Computed values

When the (100) surface of Ni7GaAs2 (I4/mmm) (7.2 Å film) is calculated with LDA, the theoretical band gap is 0.00 eV.
When a (100)-oriented surface of Al3CoRu2 (P4/nmm, #129) (10.4 Å thick layer) is calculated with HISS, the theoretical band gap is 0.00 eV.
When a (001)-oriented surface of InBa4O (I41/a, #88) (13.5 Å thick layer) is calculated with HSE, the theoretical band gap is 0.00 eV.
When the (001) surface of rock-salt CrN (Fm-3m) (18.2 Å film) is calculated with r2SCAN+rVV10 (remark: not the ground state), the theoretical band gap is 0.00 eV.
We ran r2SCAN+SOC on PbCuNb6 (Pm-3, #200) and found that its theoretical band gap is 0.00 eV.
We ran HSE03 on a (110)-oriented surface of GaCu2Ti (Fm-3m, #225) (8.4 Å thick layer) and found that its theoretical band gap is 0.00 eV.
When Be2H3BO5 (P1, #1) is calculated with HSE06+D3(BJ), the theoretical band gap is 7.48 eV.
When a free-standing 2D crystal of Y2GeCl2 (R-3m, #166) (3L) is calculated with HSE12s, the theoretical band gap is 0.47 eV.
When a (100)-oriented surface of Sn2PbTe3 (Immm, #71) (9.0 Å thick layer) is calculated with HSEsol+SOC, the theoretical band gap is 0.74 eV.
When a (010)-oriented surface of Sc6GeSe2S3 (C2/m, #12) (16.8 Å thick layer) is calculated with HSEsol, the theoretical band gap is 0.00 eV.
When a film with its surfaces parallel to the (11-20) planes of AlGa2Ni2 (thickness: approx. 8 Å, indexing: ordered cell, substitution: In for outermost Al) is calculated with HSE, the theoretical band gap is 0.00 eV.
When the (11-20) surface of FrLuS2 (R-3m) (6.0 Å film) is calculated with sX-LDA, the theoretical band gap is 2.01 eV.